Computed values

crystal & space group & system & measured & functional & remark & result \\
\hline
trigonal InGaNAs & P3m1 & - & - & DFT-PBE & - & DOS within ~0.4 eV of EF 0.102 states/eV per atom \\
monoclinic PdPtGe2 & P21/c & 2 + 2 superlattice & - & MS2 & - & DOS within ~0.4 eV of EF 0.286 states/eV per atom \\
Ba2TaSnO6 & P4/mmm & 1 + 1 superlattice & - & DFT-PBE & doubtful & DOS within ~0.4 eV of EF 0.131 states/eV per atom \\
CoFe & P-6m2 & - & - & DFT-PBE & - & DOS within ~0.4 eV of EF 1.804 states/eV per atom; spin polarization ratio near the Fermi energy 21.78 % \\
monoclinic CuRuRhNiAl4 & Pm & 2 + 2 superlattice & - & DFT-PBEsol & - & DOS within ~0.4 eV of EF 0.349 states/eV per atom \\
tetragonal CoPt & P4/mmm & 3 + 3 superlattice & CoPt (CuAuI type, P4/mmm): ordered moment 1.6 μB (for Co, ordered) & DFT-PBE & - & DOS within ~0.4 eV of EF 1.220 states/eV per atom; spin polarization ratio near the Fermi energy -46.60 %; maximum local spin moment 1.927 μ_B \\
monoclinic Pb4C2SiGe & Pm & 1 + 1 superlattice & - & WC & - & DOS within ~0.4 eV of EF 0.253 states/eV per atom \\
tetragonal Mn2FePdNi4 & P-4m2 & 1 + 1 superlattice & - & DFT-PBEsol & - & DOS within ~0.4 eV of EF 1.158 states/eV per atom; spin polarization ratio near the Fermi energy -11.25 %; maximum local spin moment 3.186 μ_B \\
tetragonal NbW & P4/mmm & 3 + 3 superlattice & - & PBE+SOC & - & DOS within ~0.4 eV of EF 0.670 states/eV per atom \\
orthorhombic FeCoPt4Ni2 & Pmmm & 1 + 1 superlattice & - & AM05 & - & DOS within ~0.4 eV of EF 1.183 states/eV per atom; spin polarization ratio near the Fermi energy -33.01 %; maximum local spin moment 2.934 μ_B \\
hexagonal IrPt & P-6m2 & 3 + 3 superlattice & - & SCAN & - & DOS within ~0.4 eV of EF 1.303 states/eV per atom \\
tetragonal CoNiSi4 & P4/mmm & 1 + 1 superlattice & - & DFT-PBEsol & - & DOS within ~0.4 eV of EF 0.186 states/eV per atom \\